DFT results

crystal	theory	remark	ideal work of separation [J m⁻²]
PtSe₂(0001)/LaCuO₂(011̄2) interface	r2SCAN+rVV10	this method failed a lab check: work of separation	0.439